* tetragonal CsNi₂Te₂ [I4/mmm], double counting: fixed, kelvin: 600: PBEsol+DMFT at 600 K with a fixed double counting, paramagnetic paramagnetic DMFT band gap 0.0 eV, m*/m_band (DMFT) 1.8, electronic specific heat coefficient γ per formula unit from dynamical mean-field theory 24.0 mJ/(mol K²), largest long-lived local moment along one axis in paramagnetic DMFT 0.3 μB, largest instantaneous local magnetic moment along one axis from DMFT 1.02 μB
* CoTcO3 [R-3]: DFT (r2SCAN) calculated minimum direct band gap 0.93 eV
* tetragonal CsAgC₂ [P4₂/mmc]: G₀W₀@r2SCAN lowest direct QP gap from one-shot GW starting from r2SCAN 4.46 eV, offset of the smallest direct gap above the band gap in G0W0 starting from r2SCAN 0.00 eV
* orthorhombic LaRhIn₂ [Cmcm]: DFT-PBE crystal density 8.28 g/cm3, cohesion energy 4.30 eV atom⁻¹, density of states at the Fermi level 0.47 per eV per atom
* orthorhombic Ta₅Fe₃Os₂Sb₅ [Imm2]: DFT-PBE E_form -0.24 eV atom⁻¹
* La2Cu17 [R-3m]: DFT (r2SCAN) crystal density 8.46 g/cm3, energy relative to competing phases 16 meV per atom, cohesion energy 3.98 eV atom⁻¹, density of states at the Fermi level 0.50 per eV per atom
* orthorhombic LiNi₂O₄ [Imma]: DFT (r2SCAN) magnetic moment 0.14 μB per atom
* orthorhombic Ba₂TaO₃N [Cmcm], treated as non-magnetic: DFT-PBE calculated minimum direct band gap 1.09 eV